DFT results

When the breaking of the V-O bond in a cluster model of V2O5, VO(OH)2-OVO(OH)2, on reaction with F⁻ in the aqueous phase (3 added explicit waters, c(etchant) = 1 mol/L, via initial addition of the new group to the metal) is calculated with B3LYP-D4/C-PCM (remark: this method missed its lab check; the metal has fewer neighbors than in many solids, so may react far more easily than its film; the metal may hold too few waters; ωB97M-V's barriers on metals are below measured ones; forms with a further bridge, which can be much lower, were left out), the Gibbs energy rise at 25 °C (between the two points that set ωB97M-V's barrier) is 48.6 kJ/mol.
We ran r²SCAN+rVV10 on Al0.67Sc0.33N in the flat-layer P6_3/mmc-type hexagonal structure (planarity imposed), 25% of cation sites occupied by Ga (zero stress, one Al20Sc16Ga12N48 special quasirandom structure (SQS)) and found that its volume per cation site is 22.40 Å³ and its c/a ratio is 1.274.
When HfCl4 adsorbed on a full inhibitor layer of butylphosphonic acid (bound by BuPO3H2 → PC4H10O3* + H*; 3.8 per nm²) on clean C54-TiSi2(001) (cell footprint 1.57 nm²) is calculated with optB88-vdW//r²SCAN+rVV10 (remark: not checked against measurements; the slab has a lower form), the molecular adsorption energy (negative if bound) is -1.41 eV.
When orthorhombic Y2Rh3Sn5 (Cmc21) (relaxed using the r2SCAN functional, a the shortest axis and b the longest) is calculated with r²SCAN + Boltzmann transport with a constant relaxation time (remark: this method missed its lab check on Hall coefficients for a constant mean free path; so anisotropic that a polycrystal's value can lie far from the mean), the ordinary weak-field Hall coefficient at 295 K (negative if electron-like) (field along a) is 8.15 ×10⁻¹⁰ m³/C, the ordinary weak-field Hall coefficient at 295 K (negative if electron-like) (field along b) is 3.34 ×10⁻¹⁰ m³/C, the ordinary weak-field Hall coefficient at 295 K (negative if electron-like) (field along c) is 6.72 ×10⁻¹⁰ m³/C and the ordinary weak-field Hall coefficient at 295 K (negative if electron-like) (averaged over directions) is 6.07 ×10⁻¹⁰ m³/C.